First-principles data

optB88-vdW//rev-vdW-DF2 run on *HCO → *CH + *O on TaSi2(10-12) (Si-terminated) (remark: not checked against measurements; the surface itself rearranges) finished: ΔE of reaction with adsorbates at infinite separation = -2.01 eV
optB88-vdW//rev-vdW-DF2 run on decomposition of chemisorbed or physisorbed AlH2I to surface-bound AlHI and H on Al/Rh-terminated RhAl(110) (remark: this method puts whole depositions too far uphill; a bond is so stretched that an adsorbate may be little more than its pieces) finished: ΔE of reaction with adsorbates at infinite separation = -0.17 eV
RPBE//rev-vdW-DF2 run on the reaction MoO2Cl* → MoO2* + Cl* on Mo/N-terminated β-Mo2N(001) (remark: this method puts whole depositions too far uphill) finished: ΔE of reaction with adsorbates at infinite separation = -0.26 eV
rev-vdW-DF2 on r2SCAN+rVV10 geometries run on a-ZrO₂, reaction Zr-O + H2O → Zr-OH + H-O of one molecule with one Zr-O bond, for one 1.99 Å Zr–O bond chosen for its low-energy transition state, attacked Zr coordinated by 6 O, leaving O by 2 Zr, Zr–O–Zr angle 119° (remark: the same calculation in r2SCAN+rVV10 missed its lab check on reaction energies; a learned potential made the glass; other bonds change too; the search is unsure in glasses with a metal; the attacked bond doesn't fully break) finished: energy of the product minus that of the free molecule plus the empty glass = -0.40 eV
r2SCAN+rVV10 run on clean (110) facet of W, reaction Ru(EtCp)2 → C14H17Ru* + H* (by C-H scission; Ru(EtCp)2 = bis(ethylcyclopentadienyl)ruthenium) at a full inhibitor layer of ethanol (bound by EtOH → C2H5O* + ½ H2; 6.7 per nm²), 1.48 nm² of surface per supercell (remark: not checked against measurements) finished: adsorbed-product state energy with respect to the isolated reactants = 1.18 eV
RPBE//rev-vdW-DF2 run on decomposition of chemisorbed or physisorbed AlFI to surface-bound AlI and F on Al/Co-terminated CoAl(110) (remark: this method puts whole depositions too far uphill; a bond is so stretched that an adsorbate may be little more than its pieces) finished: ΔE of reaction with adsorbates at infinite separation = 1.19 eV
rev-vdW-DF2 run on the reaction SiHOCH3* → SiOCH3* + H* on Si-terminated NbSi2(10-12) (remark: not checked against measurements; the surface itself rearranges) finished: ΔE of reaction with adsorbates at infinite separation = -0.35 eV
r2SCAN+rVV10//rev-vdW-DF2 run on surface reaction SiCl3OCH(CH2N(CH3)2)(CH3)(ads) → SiCl2OCH(CH2N(CH3)2)(CH3)(ads) + Cl(ads) on NiSi2(111) with Si termination (remark: not checked against measurements) finished: ΔE of reaction with adsorbates at infinite separation = -0.95 eV
rev-vdW-DF2//r2SCAN+rVV10 run on amorphous Si3N4 film surface with NH2 and NH site densities of 4.3 and 4.3 nm⁻², respectively, reaction PH3 → PH2* + H* (with the H going to the surface's N, opening one of the surface's Si-N bonds), 1.16 nm² of surface per supercell (remark: not checked against measurements; its edge-sharing tetrahedra may be unusually reactive; one patch of a glass that a learned potential made; the slab has a lower form) finished: ΔE_rxn (separated reactants → adsorbed products, surface annealed) = -0.01 eV
r2SCAN+rVV10//rev-vdW-DF2 run on the reaction Ti(N(CH3)2)Cp(NH)* → Ti(HN(CH3)2)CpN* on N/Ti-terminated TiN(100) (remark: this method puts whole depositions too far uphill) finished: ΔE of reaction with adsorbates at infinite separation = 1.71 eV
optB88-vdW//rev-vdW-DF2 run on the reaction NO* → N* + O* on Si-terminated IrSi(011) (axes b < a < c) (remark: not checked against measurements) finished: ΔE of reaction with adsorbates at infinite separation = -0.94 eV
r2SCAN+rVV10 run on clean (0001) facet of Co, reaction CoCp2 → Co(C5H5)* + C5H5* (CoCp2 = bis(cyclopentadienyl)cobalt) at a full inhibitor layer of aniline (bound by aniline → C6H6N* + ½ H2; 2.0 per nm²), less one molecule per cell,, 1.47 nm² of surface per supercell (remark: not checked against measurements) finished: adsorbed-product state energy with respect to the isolated reactants = -2.35 eV